crystal; space group; case; method; ΔE for N2 release [eV per molecule]; first-step weight loss due to N2 release [%]
rhodium actinium nitride (RhAcN); P4/mmm; species: N2; DFT-r2SCAN; 2.20; 2.0